Simulation summary

- Ru(CO)5 on Ru(0001): RPBE//rev-vdW-DF2 (remark: the same calculation in rev-vdW-DF2 missed its lab check on binding energies; a ligand is bound by another atom than usual; some starts fell apart, so it may be short-lived) harmonic Gibbs free energy of adsorption at 10 Pa and 200 °C -0.66 eV, harmonic Gibbs free energy of adsorption at 10 Pa and 300 °C -0.34 eV, harmonic Gibbs free energy of adsorption at 10 Pa and 400 °C -0.02 eV
- wurtzite ZnS with Ca on 4.17% of the cation sites, stress-free, one quasi-random Zn46Ca2S48 cell: LDA (remark: not checked against measurements) static dielectric tensor component ε11 = ε22 at constant strain (3 ∥ c) 8.52, κ33 (static, fixed strain) 9.08, ε∞,⊥ 6.02, high-frequency dielectric constant parallel to the c axis 6.14
- hexagonal lanthanum sesquioxide in P-3m1, trigonal, complex of F on the O site and Si on the La site (FO–SiLa), charge +2, at a 6-fold site of O, Cs symmetry, local vibrational mode: the 4th highest of 4, mainly a stretch of O-Si: r2SCAN fractional contribution of the defect's silicon atom to the kinetic energy of the mode 0.38, fractional contribution to the kinetic energy of the mode from one oxygen atom located 1.68 Å from the defect silicon 0.21, fractional contribution to the mode's kinetic energy from the largest contributor of 3 oxygen atoms 1.65 Å from the defect's silicon 0.15, fraction of the mode's kinetic energy on an O atom 1.65 Å from the defect's Si (2nd largest fraction among 3 such atoms) 0.12, KE(O)/KE(mode) for O at 1.65 Å from defect Si (3rd highest ratio of 3 such atoms) 0.12, vibration angle of the defect's Si atom with respect to the c-axis 3 °
- thermal ALD of Rh on the Rh(100) surface from cyclopentadienylrhodium dicarbonyl and O3, doses: 10 Pa for 2 s then 100 Pa for 10 s, with 5 s purges: a mean-field microkinetic model on RPBE//rev-vdW-DF2 (worse than guessing on published processes) (remark: this model missed its lab check; the precursor already loosens a ligand as it lands; the model has no sink for the precursor's carbon, so any that stays limits growth; saturation is unsure, as dense layers rebuild the surface; etching; that may be false, as this functional puts deposition too far uphill; the outcome rests on a by-product's vapour pressure, which is very unsure; etching may be this functional's error) net Rh loading per cycle at T = 400 °C -0.39 atoms/nm²